Computed values

| formula | space group | functional | result |
|---|---|---|---|
| SnHfBr6 | C2/m, no. 12 | rev-vdW-DF2 | ΔEf -1.41 eV atom⁻¹ |
| SrIrIn | Pnma, no. 62 | vdW-DF-cx | density of states within about 0.4 eV of the Fermi energy 0.458 states/eV per atom |